compound & space group & case & method & remark & result \\
\hline
cubic Ta3Sb & Pm-3n & crystal structure from r2SCAN & r2SCAN + Boltzmann transport with a constant relaxation time & this method missed its lab check on Hall coefficients for a constant mean free path & weak-field ordinary Hall coefficient at 295 K 0.978 ×10⁻¹⁰ m³/C \\
NbSe3 & P21/m & r2SCAN structure, axes b < a < c & PBEsol + Boltzmann transport with a constant mean free path & the same calculation in r2SCAN missed its lab check; without dispersion, so weakly bound layers or chains may lie too far apart; so anisotropic that a polycrystal's value can lie far from the mean; numerically unsure, as it hardly conducts in one direction & ordinary Hall effect (OHE) coefficient averaged over orientations at 295 K (weak field, negative for electrons) -45.4 ×10⁻¹⁰ m³/C \\